Computed values

rev-vdW-DF2 gives one Mo_Ti substitutional defect at 0.2 Å depth under the TiN(100) surface (remark: run without spin, though it may be magnetic) a shortest Mo–Ti distance of 2.87 Å.